DFT results

ordered Ge0.5Si2.5N4 [Pm, monoclinic] | GGA-PBE | lattice constant a: 7.718 Å | lattice constant b: 2.955 Å | lattice constant c: 7.742 Å
indium monotelluride [P6_3/mmc, hexagonal] | PBE+D3(BJ) | lattice constant a: 4.317 Å | lattice constant c: 17.57 Å | density: 5.678 g/cm³ | mean distance to the nearest neighbour: 2.825 Å | mean spacing of the layers: 8.785 Å [experiment: InTe (I4/mcm): density 6.29 g/cm³ (298 K)]
rhombohedral K2Sn2O3 [R-3m, rhombohedral] | GGA-PBE | lattice constant a: 6.141 Å | lattice constant c: 14.44 Å | density: 3.841 g/cm³ | mean distance to the nearest neighbour: 2.345 Å | mean distance from K to its 6 nearest neighbours: 3.030 Å [experiment: a = 6.001, c = 14.327 Å (rhombohedral, X-ray diffraction), density 3.98 g/cm³ (rhombohedral)]
NiAs-type chromium antimonide | GGA-PBE | lattice constant a: 4.015 Å | lattice constant c: 5.860 Å | density: 7.054 g/cm³ | mean distance to the nearest neighbour: 2.742 Å | shortest distance between two atoms: 2.742 Å [experiment: a = 4.108, c = 5.44 Å (NiAs type, Cr-rich, alloy with 45.7 at.% Sb), density 7.11 g/cm³]